Compound & Symmetry & System & measured & Theory & Remark & Result \\
\hline
zinc-blende SiGe & F-43m & +2.4% biaxial strain in the (110) plane & - & PBE+rVV10L & - & lowest Γ-point phonon frequency excluding acoustic modes (imaginary reported as negative) 379.2 cm-1 \\
cobalt platinum nickel silicide (CoPt2Ni2Si4) & P3m1 & uniaxial strain ∥ [0001]: -0.5% & - & LDA & - & electronic DOS in a window of about ±0.2 eV centered on the Fermi energy 0.481 states/eV per atom; strain energy per atom 0.207 meV per atom; uniaxial stress (tension positive) -1.050 GPa \\
zinc-blende carborundum & - & - & smallest direct gap 6.0 eV (3C, 298 K) & GGA-PBEsol & - & theoretical direct gap E_g,dir 4.453 eV \\
yttrium indium aluminum nitride (YInAl2N4) & P4/mmm & - & - & PET-OMat-S+D3(BJ) (machine-learned potential) & - & enthalpy of formation -0.79 eV per atom \\
Ag3Cu3Sn2 intermetallic & Pmm2 & +1.5% biaxial strain in (100), no Poisson relaxation & - & GGA-PBEsol & doubtful & strain energy per atom 5.570 meV per atom \\
high-temperature tetragonal La2NiO4 & - & external pressure of 2 GPa & - & GGA-PBE & - & total magnetic moment per atom 0.15 μB per atom \\
ScB4N5 & R3m & - & - & GGA-PBE & - & m_e* 2.79 mₑ \\
tin zinc sulfide (SnZnS2) & - & 2D sheet & - & GGA-PBEsol & doubtful & ionization potential 6.47 eV \\